amorphous Si₃N₄ slab terminated by NH₂ (4.3 nm⁻²) and NH (4.3 nm⁻²), N atom (bonded to 2 C and Zr; one of 3 alike) of intact adsorbed Zr(NMe2)4, coverage 0.86 per nm²
functional: r2SCAN on r2SCAN+rVV10 geometries
remark: one small patch, and a learned potential made the glass; the surface is metastable, as it has a lower form; partly dissociated, with a bond stretched by over 18%; a bond of the surface opens
ground-state Bader charge of N: -1.28 e
QTAIM charge of N in the presence of the core hole, including the hole's charge: -1.21 e
adsorbate's uptake of Bader electrons in response to core ionisation (overstates the charge transfer): 0.14
range of initial-state N 1s core-level shifts among like atoms (max − min): 0.26 eV

amorphous InGaZnO₄ (a-InGaZnO₄), Ga atom (neighbours O at 1.87, 1.87 and 1.90 Å; H at 1.77 Å; nearest metal Zn at 2.90 Å; 1.74 Å from the defect) at an O vacancy holding one H (charge 0; as H on metal; the missing O was bonded to 3 In and 1 Ga; nearest metals Ga at 1.7 Å, In at 2.0 Å, In at 2.3 Å, In at 2.5 Å and Ga at 3.4 Å)
functional: HSE06 on r2SCAN geometries
remark: not checked against measurements; a learned potential made the glass; this method's Ga and In couplings were 30 to 70% too small in two measured radicals; the isotropic part lacks core polarization; this form is never the stable one in HSE06
⁶⁹Ga isotropic hyperfine coupling constant: 667 MHz
smallest-magnitude principal value of the ⁶⁹Ga hyperfine tensor: 621 MHz
principal ⁶⁹Ga HFCC (middle in magnitude): 625 MHz
⁶⁹Ga hyperfine tensor eigenvalue of greatest magnitude: 755 MHz